Simulation summary

At the HSE06 on r²SCAN geometries level, a Zn atom (bonded to 4 O at 1.94 to 2.14 Å) in amorphous InGaZnO_x (In/Ga/Zn molar ratio 1/1/4) (defect-free, quenched sample 2) (remark: such values missed their lab check; a learned potential made the glass) shows a ⁶⁷Zn quadrupolar coupling constant C_Q of 33.5 MHz. At the ωB97M-V/SMD//B3LYP-D4 level, the intermediate in the aqueous oxidation of the Si-Ge bond of Si(GeH3)F2-GeH3 (a cluster model of SiGe) by HO2⁻ (3 further explicit waters, etchant at 1 mol/L, multistep oxidation; at this point: adduct) shows a WBI of the Si–Ge bond to the leaving group of 0.89, an IAO net charge q(Si) of the central atom of 1.26 e, a leaving Ge atom charge (IAO) of 0.13 e and a WBI of the newly formed Si–O bond of 0.53. According to rev-vdW-DF2, the elementary step *SiBr → *Br + *Si on Mo(321) (remark: this method missed its lab check; the saddle is mainly another motion than the bond's breaking) has an energy barrier for the surface reaction from the adsorbed initial state of 0.20 eV. According to RPBE//rev-vdW-DF2, atomic O adlayer on Si-terminated C54-TiSi2(111) (1.36 nm² cell) (remark: not checked against measurements) has an adsorbate formation energy averaged over the layer, 0.7 nm⁻², with the chemical potential set by O2(g) of -3.10 eV. According to HSE06 on r²SCAN geometries, a Ga atom (bonded to 4 O; 3.49 Å from the defect) at an O vacancy (charge +2; the missing O was bonded to 3 In; nearest metals In at 2.2 Å, In at 2.3 Å, In at 2.4 Å, Zn at 2.8 Å and Ga at 3.4 Å) in amorphous InGaZnO4 (cooled at 3 K/ps) (remark: such values missed their lab check; a learned potential made the glass; includes a lasting rearrangement of the glass; the sign means little, as η is near 1) has a ⁷¹Ga quadrupole coupling C_Q (eQV_zz/h) of -11.5 MHz. At the r²SCAN + transition-state theory with a kT/h prefactor level, a Si dangling bond backed by two C and one N near the nitrided SiO2/4H-SiC(11-20) interface (0.6 Å into the 4H-SiC from interface 1, total charge 0, reaction: Si• + HF → Si-F + H) (remark: one path at one site in one model; not checked against measurements) shows a decadic logarithm of the forward rate constant in 1/s, corrected for zero-point energy, at 125 °C of 6.0 and a decadic logarithm of the forward rate constant in 1/s, corrected for zero-point energy, at 400 °C of 9.0. According to HSE06-D3(BJ)//r²SCAN+rVV10, the reaction Sn (second layer) + Si (top layer) → Sn (top layer) + Si (second layer) (direct exchange between the top two layers; the two bonded atoms swap places directly, with no adatom or vacancy to help) on clean silicon (001) 2×1 surface under an equibiaxial in-plane strain of −1.5% (2.29 nm² cell) (remark: not checked against measurements; a bare dimer is flat rather than buckled in some state; a spin crossing wasn't calculated; a structure isn't fully relaxed; its electronic state is in doubt) has an Ea of 0.99 eV, a reverse barrier from an intermediate of 1.42 eV and an Ea,overall (largest energy increase from any state to a later one) of 1.04 eV. According to HSE06-D3(BJ)//r²SCAN+rVV10, an inhibitor layer of tris(dimethylamino)(methyl)silane (bound by SiMe(NMe2)3 + H* → SiC5H15N2* + C2H7N) on non-crystalline SiO2 with 4.1 surface OH groups per square nanometer (1.45 nm² cell) (remark: r2SCAN+rVV10 missed its lab check on layers' densities and losses; one patch of a glass that a learned potential made; the slab has a lower form) has a ΔE per molecule added, θ = 0 → 0.7 nm⁻² of -1.50 eV, a ΔE per molecule added, θ = 0.7 → 1.4 nm⁻² of -1.28 eV and a ΔE per molecule added, θ = 1.4 → 2.1 nm⁻² of -0.71 eV. According to optB88-vdW//rev-vdW-DF2, the reaction Mo(C6H6)2(g) + 2 SiH3N(CH3)2(g) → MoSi2(s) + 2 C6H6(g) + 2 CH3NCH2(g) + 4 H2(g) (remark: this method missed its lab check, putting depositions too far uphill) has a reaction energy (electronic) of -0.03 eV, a free energy change of the reaction at 200 °C, 1 bar of each gas of -3.49 eV, a free energy change of the reaction at 300 °C, 1 bar of each gas of -4.11 eV and a free energy change of the reaction at 400 °C, 1 bar of each gas of -4.74 eV. At the PBE0-D3(BJ)/SMD//B3LYP-D4 with 12 explicit outer waters level, the aqueous equilibrium [Cu(H2O)6]²⁺ + C2H4NO2⁻ ⇌ [Cu(C2H4NO2)(H2O)4]⁺ + 2 H2O (ligand, in any protonation state: glycinate) (remark: the same calculation in ωB97M-V/SMD missed its lab check; the method's mean absolute error on like measurements is 2.2 log units) shows a log10 of the complex formation constant at 25 °C of 11.9. At the ωB97M-V/SMD//B3LYP-D4 level, Ge–Ge bond scission in the Ge model cluster GeH(GeH3)(OH)–GeH3 by F⁻(aq) (3 further explicit waters, etchant at 1 mol/L, direct path with no adduct) (remark: this method missed its lab check; ωB97M-V's barriers for Ge and SiGe are far above those from measured etch rates) shows a ΔE‡_elec(gas) contribution to ΔG‡ (25 °C) of 0.8 kJ/mol, a continuum solvation component of the Gibbs free energy barrier at 25 °C of 83.7 kJ/mol, a ΔZPE term of the free-energy barrier ΔG‡ at 25 °C of -9.8 kJ/mol, a thermal enthalpy contribution to the Gibbs free energy of activation at 25 °C of 0.4 kJ/mol and a -TΔS term in the Gibbs free energy barrier at 25 °C of 51.2 kJ/mol. At the PBEsol ΔSCF on r²SCAN+rVV10 geometries level, a C atom (in C5HF6O2; bonded to O and 2 C; one of 2 alike) of reacted hexafluoroacetylacetone (enol) (split into C5HF6O2 (on Hf) and H (on O)) on hydroxylated m-HfO2(-111) slab with 2.3 singly coordinated and 2.3 bridge-bonded OH groups per nm² of surface (coverage 0.76 per nm²) (remark: not checked against measurements; other products may be lower; less sure, as electrons probably drifted into a level that the hole pulls down) shows a C 1s core-electron binding energy (CEBE) shift relative to C attached to O and 2 C in hexafluoroacetylacetone vapor, with heavy neighbors 1.23, 1.43 and 1.54 Å away of -1.70 eV. According to r2SCAN, Si substituting for Zr in monoclinic zirconium oxide (in its lowest form at each charge) (remark: not checked against measurements) has a (0/+) level relative to the valence band maximum of 0.11 eV, a pressure coefficient of the (+1/0) transition level relative to the valence band maximum of -36 meV/GPa and a d(EC − ET)/dp, +1/0 level of 37 meV/GPa. According to ωB97X-D3(BJ), gaseous TeCl4 (name: tellurium tetrachloride) has a ZPE correction of 0.136 eV, a smallest harmonic wavenumber of 84 cm-1 and a highest ν_harm of 416 cm-1. According to transition-state theory on optB88-vdW//r²SCAN+rVV10, the reaction [C2H5O]* + Ru(EtCp)2 → EtCp* + [C2H5O]Ru(EtCp) (Ru(EtCp)2 = bis(ethylcyclopentadienyl)ruthenium) at a full inhibitor layer of ethanol (bound by EtOH → C2H5O* + ½ H2; 4.7 per nm²) on bare Cu(111) slab (1.48 nm² cell, gas at 10 Pa) (remark: not checked against measurements; from a constrained structure, not a true saddle; with estimated vibrations) has a log10(r_net / s⁻¹) per site at 150 °C, competing reactions neglected of -21.0, a log10(r_net / s⁻¹) per site at 250 °C, competing reactions neglected of -16.3 and a log10(r_net / s⁻¹) per site at 350 °C, competing reactions neglected of -13.2. According to PBE0-D3(BJ), the gas-phase reaction SbH2(OtBu) → SbH2 + OtBu has an initial-state Sb-O bond length for the ligand that is lost of 1.959 Å, a total Wiberg-Mayer bond order to the dissociating ligand of 0.78, a relaxed bond force constant k_relaxed for the bond that dissociates of 307 N/m, a Q_Bader(L), L = leaving ligand, reactant geometry of -0.62 e and a bond snapping energy (electronic, unrelaxed fragments) of 273 kJ/mol.